Zr<sub>3</sub>C<sub>2</sub> (R3m) by DFT-PBE => lattice parameter a 3.348 Å, cell length c 24.40 Å